DFT results

Within RPBE//rev-vdW-DF2, MoH2Cp2 adsorbed on Mo(110) precovered with 11.4 O per nm² (slab cell with a surface area of 1.75 nm²) (remark: the same calculation in rev-vdW-DF2 missed its lab check on clean surfaces; an adsorbed state may be short-lived; it may split as it lands; the layer has a lower arrangement that the search missed; it binds differently on the clean surface) is found to have a ΔΔE_ads vs. clean surface (positive = weaker binding) of 1.48 eV.
RuO4 adsorbed on Ru(0001) precovered with 7.9 NH per nm² (1.02 nm² cell) was studied in rev-vdW-DF2 (remark: this method missed its lab check on clean surfaces; the layer rearranges into a higher form than its reference, and a lower one may exist; an adsorbed state may be short-lived; it may split as it lands; a ligand has nearly left the adsorbed molecule), where its ΔΔE_ads vs. clean surface (positive = weaker binding) equals 1.19 eV.